Computed values

Crystal	System	Method	Remark	Result
α-cristobalite SiO2(101) with 4.9 single silanols per nm²	reaction O-AlMe(OiPr)* + H → O-Al(OiPr)* + CH4 (ligand's removal by a hydrogen atom; following O-H* + AlMe2(OiPr) → O-AlMe(OiPr)* + CH4; the grafted Al is bonded to one O and one OH of the surface), 1.63 nm² cell	RPBE//r2SCAN+rVV10	not checked against measurements	adsorption energy before reaction (negative if bound) 0.10 eV; reaction energy (from the separated reactants to the separated products) -1.13 eV; reaction energy (from the separated reactants to the adsorbed products, before desorption) -1.04 eV; desorption energy of the gaseous product -0.09 eV
H-terminated Si(110) (one H per surface Si atom)	etch step (*Si)(*SiH)SiF2 + HF(g) → (*SiH)SiF3 + *SiH (HF breaking the Si-Si back bond; once the site has reacted with 1 HF), computational cell spanning 1.25 nm² in the surface plane	rev-vdW-DF2//r2SCAN+rVV10	not checked against measurements	adsorption energy before reaction (negative if bound) -0.26 eV; reaction energy (from the separated reactants to the product) -1.81 eV